Ti2VRu (P4/mmm); r²SCAN; largest sphere-integrated spin magnetic moment 2.08 μ_B
ordered Na<sub>1.5</sub>Li<sub>0.5</sub>BeF<sub>4</sub> (P2<sub>1</sub>/c); r²SCAN; Bader volume averaged over Na sites 8.2 Å³; Bader volume averaged over Li sites 2.9 Å³; Bader volume averaged over Be sites 1.3 Å³; Bader volume averaged over F sites 15.2 Å³
Ca<sub>2</sub>Rh<sub>4</sub>GeSb<sub>3</sub> (P-4m2); r²SCAN; optical absorption per unit volume of a small spherical particle in water between 400 and 700 nm 28 μm²/μm³; optical absorption per unit volume of a small spherical particle in water between 700 and 1350 nm 6.0 μm²/μm³
ZrPdAl (Cmcm); r²SCAN; mean atoms-in-molecules (AIM) charge on Zr 1.56 e; mean atoms-in-molecules (AIM) charge on Pd -2.38 e; mean atoms-in-molecules (AIM) charge on Al 0.82 e
CoPdZn<sub>2</sub> (P4/mmm); r2SCAN + spin-orbit coupling; magnetocrystalline anisotropy constant -0.64 MJ/m³; MAE -0.21 meV per magnetic atom
Tl<sub>2</sub>InSbBr<sub>6</sub> (R3); r2SCAN+rVV10; in-plane (ab) hole effective mass 0.71 m_e; hole effective mass along [001] 0.89 m_e
MgIrCuIn (F-43m); r²SCAN; shortest Ir–In distance 2.74 Å; shortest Mg–Cu distance 2.74 Å; shortest Mg–Ir distance 2.74 Å
Nb2Zn3Ga3 (Pmmm); r²SCAN; average interband dielectric loss factor ε″ over the 800–2500 nm band 15
Tl2Cu2SnS4 (Ibam); r²SCAN; elastic modulus c<sub>11</sub> 55.0 GPa; elastic modulus c<sub>12</sub> 35.0 GPa; elastic modulus c<sub>13</sub> 33.8 GPa; elastic modulus c<sub>22</sub> 52.9 GPa; elastic modulus c<sub>23</sub> 21.3 GPa; elastic modulus c<sub>33</sub> 58.5 GPa
Sc<sub>7</sub>Ir<sub>2</sub>Se<sub>2</sub> (Imm2); r²SCAN; shortest Sc–Ir distance 2.62 Å; shortest Sc–Se distance 2.75 Å
SrNi<sub>3</sub>Ga<sub>2</sub> (P6/mmm); r²SCAN; DOS at E<sub>F</sub> 0.25 per eV per atom
LiAgPuF<sub>6</sub> (P-31c); HSE06; computed smallest valence-to-conduction band separation at the same k-point 3.09 eV
Ba2Cu2USe5 (No. 12); r2SCAN+rVV10; band center ε_5f − E<sub>VBM</sub> of occupied U states -0.84 eV; Se 4p electron count per atom (filled states) 4.9; band center ε_4p − E<sub>VBM</sub> of occupied Se states -3.08 eV
RbK2UTe4 (No. 10); r2SCAN+rVV10; spacing between the uppermost valence band and the next one of like spin 0.26 eV
La<sub>4</sub>IrAg<sub>3</sub> (P4/mmm); r²SCAN; mean atomic volume 26.5 Å³ per atom
formic acid (CH<sub>2</sub>O<sub>2</sub>); r2SCAN+rVV10; ratio of bulk to shear moduli (K/G) 1.74; speed of longitudinal sound waves 3.77 km/s; speed of sound (transverse waves) 2.15 km/s; average elastic wave velocity v<sub>m</sub> 2.39 km/s; characteristic Debye temperature Θ 341 K; amorphous limit of the lattice thermal conductivity 1.0 W/mK